Calculated properties

Tl2BaPtO4 (space group I-4m2, No. 119) | DFT-r2SCAN | mean density of states in a window of roughly ±0.2 eV centred on E_F: 1.147 states/eV per atom